DFT results

Within rev-vdW-DF2, an ordered monolayer of the amine C4H11N (R-NH2 → RNH2*, R = butyl) on bare Pt(111) (4.28 molecules per nm², 2 per cell) is found to have a number of tail bonds in the gauche conformation of 0 per cell, an average number of bonds to the surface of 1 per molecule and an average adsorbate–substrate bond length d(N–Pt) of 2.16 Å.